Formula & Symmetry & Case & Functional & Remark & Result \\
\hline
HgS2Zn & P3m1 & pressure: 3 GPa & PBEsol & - & mean electron effective mass 0.07 electron masses \\
GeHf2N4 & Pm & - & PBE & - & calculated smallest direct gap 1.558 eV \\
CoNi2Fe & I-4m2 & - & PET-OMat-S (machine-learned potential) & - & shear modulus (Hill average) 85.63 GPa; Young's modulus (Hill average) 221.6 GPa; elastic constant C11 244.4 GPa; elastic constant C12 137.0 GPa; elastic constant C13 153.9 GPa; elastic constant C33 234.6 GPa \\
CoFe6Ni5 & P4/mmm & - & WC & - & calculated band gap 0.00 eV \\
Hf3O8Ti & I-42m & - & PBEsol & without LO-TO splitting & highest zone-center phonon frequency 737 cm⁻¹ \\
Au3Ni3Sn2 & Pm & - & PBEsol & - & shortest distance from Sn to its first shell of neighbours 2.542 Å; longest distance from Sn to its first shell of neighbours 3.130 Å \\
hafnium zirconate & P2_1/c & - & PBEsol & - & energy relative to the P21 structure 69.17 meV/atom \\
LiNa3S4 & P-3m1 & ε_biax = +1.2% in the (0001) plane & LDA & - & mean electron effective mass 0.76 electron masses \\